Calculated properties

HSE06 predicts that Cs2PbZn2S4 (#12) has a strong optical absorption onset E_onset at 10 μm⁻¹ of 3.804 eV, a 589 nm reflectivity of 17.30 %, a refractive index at a wavelength of 589 nm of 2.424, an absorption index k at 589 nm of 0.000, a refractive index at a wavelength of 193 nm of 1.857 and an absorption index k at 193 nm of 1.490.

PBE0 predicts that ordered Ba0.5Sr0.5TlI3 (#146) (+3% uniaxial deformation along [0001]) has a strong optical absorption onset E_onset at 10 μm⁻¹ of 5.160 eV, a 589 nm reflectivity of 9.984 %, a refractive index at a wavelength of 589 nm of 1.924, an absorption index k at 589 nm of 0.000, a refractive index at a wavelength of 193 nm of 2.260 and an absorption index k at 193 nm of 1.463.

r²SCAN predicts that ordered Li2HfSe2.5S0.5 (#6) has a strong optical absorption onset E_onset at 10 μm⁻¹ of 2.606 eV, a 589 nm reflectivity of 26.96 %, a refractive index at a wavelength of 589 nm of 3.151, an absorption index k at 589 nm of 0.157, a refractive index at a wavelength of 193 nm of 2.202 and an absorption index k at 193 nm of 1.567.

DD-PBE0 gives ordered Hf0.5Ti0.5GeO4 (#82) a strong optical absorption onset E_onset at 10 μm⁻¹ of 4.412 eV, a 589 nm reflectivity of 13.64 %, a refractive index at a wavelength of 589 nm of 2.171, an absorption index k at 589 nm of 0.000, a refractive index at a wavelength of 193 nm of 2.594 and an absorption index k at 193 nm of 0.814.